Calculated properties

crystal  case  method  shortest distance from the molecule's H to the surface's Ru [Å]  height of the precursor's Hf above the undisturbed layer's top heavy atom [Å]  net Bader charge of the adsorbed molecule [e]
bare Ru(0001)  tetrakis(dimethylamido)hafnium adsorbed on a full inhibitor layer of butylamine (bound by BuNH2 → C4H10N* + ½ H2; 2.5 per nm²), 1.57 nm² cell  r2SCAN+rVV10  2.82  1.6  -0.02